Computed values

## Li2MgSnS4 (space group I-4)
HSE06 hybrid DFT results
calculated band gap: 3.67 eV

## Ca2IrSi (space group R3m)
r2SCAN meta-GGA results
calculated band gap: 0.00 eV

## Sc2Te5O13 (space group P-1)
HSE06 hybrid DFT results
calculated band gap: 4.09 eV

## YTe3 (space group Cmcm)
HSE06 hybrid DFT results
calculated band gap: 0.00 eV